{"compound": "LiFe2Pd3Al6", "space_group": "P-3m1", "method": "DFT (r2SCAN)", "net magnetization [μ_B/atom]": 0.00}